Relaxed structures from a DFT study of a free-standing 4.88 nm thick (100) film of PtAl (P213); 40 atomic layers, both faces Al/Pt-terminated and cut 0.92 Å above the next Al/Pt layer

They can include metastable forms, forms that only their symmetry keeps from distorting, and reference structures, such as a clean host or a free molecule. Many lattices were held, and may come from another functional.

A film (40 Al and 40 Pt atoms), relaxed in PBEsol:
80
Lattice="4.8774 0 0 0 4.8774 0 0 0 62.3" pbc="T T F"
Pt 0.765 0.743 7.736
Al 1.653 3.125 7.688
Al 3.199 0.79 8.378
Pt 4.091 3.225 8.49
Al 0.736 1.709 10.038
Pt 1.706 4.125 10.062
Pt 3.181 1.674 10.905
Al 4.125 4.123 10.908
Pt 0.757 0.761 12.438
Al 1.693 3.195 12.457
Al 3.203 0.757 13.346
Pt 4.13 3.191 13.344
Al 0.759 1.68 14.878
Pt 1.688 4.127 14.863
Pt 3.193 1.686 15.785
Al 4.12 4.116 15.782
Pt 0.754 0.749 17.294
Al 1.682 3.196 17.305
Al 3.202 0.76 18.219
Pt 4.128 3.19 18.224
Al 0.762 1.68 19.739
Pt 1.689 4.127 19.726
Pt 3.192 1.688 20.661
Al 4.118 4.118 20.655
Pt 0.753 0.751 22.162
Al 1.679 3.199 22.173
Al 3.2 0.759 23.089
Pt 4.126 3.19 23.097
Al 0.761 1.678 24.607
Pt 1.687 4.126 24.599
Pt 3.191 1.688 25.532
Al 4.117 4.118 25.524
Pt 0.752 0.752 27.033
Al 1.678 3.198 27.042
Al 3.199 0.76 27.958
Pt 4.126 3.19 27.966
Al 0.76 1.679 29.476
Pt 1.686 4.126 29.466
Pt 3.19 1.688 30.4
Al 4.116 4.118 30.391
Pt 0.751 0.751 31.9
Al 1.678 3.198 31.909
Al 3.199 0.759 32.824
Pt 4.125 3.19 32.834
Al 0.761 1.679 34.342
Pt 1.687 4.126 34.334
Pt 3.19 1.687 35.267
Al 4.117 4.118 35.258
Pt 0.752 0.751 36.768
Al 1.678 3.198 36.776
Al 3.199 0.76 37.693
Pt 4.126 3.19 37.701
Al 0.761 1.68 39.211
Pt 1.688 4.126 39.203
Pt 3.192 1.688 40.138
Al 4.118 4.117 40.127
Pt 0.753 0.751 41.639
Al 1.679 3.198 41.645
Al 3.2 0.759 42.561
Pt 4.127 3.189 42.574
Al 0.764 1.678 44.081
Pt 1.69 4.126 44.076
Pt 3.193 1.689 45.006
Al 4.121 4.121 44.995
Pt 0.754 0.753 46.515
Al 1.681 3.2 46.518
Al 3.198 0.758 47.422
Pt 4.127 3.189 47.437
Al 0.765 1.682 48.954
Pt 1.692 4.125 48.956
Al 4.132 4.121 49.843
Pt 3.196 1.678 49.862
Pt 0.742 0.764 51.395
Al 1.686 3.193 51.392
Pt 4.145 3.191 52.238
Al 3.175 0.73 52.262
Pt 1.652 4.091 53.81
Al 0.76 1.648 53.922
Pt 3.203 1.696 54.564
Al 4.092 4.191 54.612

A film (40 Al and 40 Pt atoms), relaxed in r2SCAN:
80
Lattice="4.8774 0 0 0 4.8774 0 0 0 62.3" pbc="T T F"
Pt 0.775 0.759 7.708
Al 1.656 3.134 7.685
Al 3.202 0.787 8.383
Pt 4.089 3.23 8.472
Al 0.735 1.701 10.025
Pt 1.695 4.116 10.061
Pt 3.185 1.663 10.896
Al 4.123 4.116 10.907
Pt 0.761 0.766 12.44
Al 1.691 3.194 12.457
Al 3.204 0.757 13.348
Pt 4.125 3.196 13.338
Al 0.759 1.683 14.88
Pt 1.684 4.123 14.867
Pt 3.198 1.683 15.782
Al 4.12 4.118 15.785
Pt 0.759 0.755 17.3
Al 1.681 3.195 17.308
Al 3.202 0.759 18.221
Pt 4.122 3.194 18.22
Al 0.76 1.68 19.74
Pt 1.682 4.122 19.732
Pt 3.196 1.682 20.655
Al 4.117 4.118 20.655
Pt 0.758 0.756 22.166
Al 1.68 3.198 22.172
Al 3.2 0.759 23.088
Pt 4.121 3.195 23.09
Al 0.761 1.679 24.605
Pt 1.683 4.121 24.602
Pt 3.196 1.683 25.525
Al 4.118 4.118 25.522
Pt 0.757 0.757 27.036
Al 1.679 3.198 27.04
Al 3.199 0.759 27.956
Pt 4.121 3.195 27.96
Al 0.76 1.679 29.474
Pt 1.682 4.121 29.47
Pt 3.195 1.683 30.395
Al 4.117 4.118 30.391
Pt 0.756 0.756 31.905
Al 1.678 3.198 31.909
Al 3.198 0.759 32.826
Pt 4.12 3.195 32.83
Al 0.76 1.679 34.344
Pt 1.682 4.122 34.34
Pt 3.196 1.682 35.264
Al 4.117 4.118 35.26
Pt 0.757 0.756 36.775
Al 1.679 3.198 36.778
Al 3.2 0.76 37.695
Pt 4.121 3.195 37.698
Al 0.761 1.68 39.212
Pt 1.682 4.121 39.21
Pt 3.197 1.683 40.134
Al 4.118 4.118 40.128
Pt 0.758 0.756 41.645
Al 1.678 3.198 41.645
Al 3.199 0.758 42.56
Pt 4.121 3.194 42.568
Al 0.763 1.68 44.079
Pt 1.683 4.122 44.08
Pt 3.197 1.684 45
Al 4.12 4.121 44.992
Pt 0.759 0.756 46.518
Al 1.681 3.198 46.515
Al 3.197 0.755 47.42
Pt 4.123 3.193 47.433
Al 0.766 1.682 48.952
Pt 1.687 4.12 48.962
Al 4.13 4.122 49.843
Pt 3.2 1.673 49.86
Pt 0.747 0.776 51.404
Al 1.684 3.2 51.393
Pt 4.133 3.2 52.239
Al 3.174 0.738 52.275
Pt 1.65 4.087 53.828
Al 0.764 1.651 53.917
Pt 3.214 1.679 54.592
Al 4.095 4.182 54.615
